Computed values

Crystal  Case  Functional  Remark  Result
O vacancy near the interface of amorphous SiO₂ on one-layer MoS₂  7.3 Å into the amorphous SiO2 from interface 2, at a site bonded to 2 Si  TASK  one site in one model; one charge is only metastable; the same calculation in HSE06 missed its lab check  transition level above valence band of monolayer MoS2 (+1/0) -1.12 eV
O(Hf)2 dangling-bond defect near the a-HfO₂/ML-MoS₂ interface  1.2 Å into the amorphous HfO2 from interface 2  HSE06+D3(BJ)  one site in one model; the defect moves or rebonds away from this site; this method missed its lab check  transition level above valence band of monolayer MoS2 (+1/-1) 0.59 eV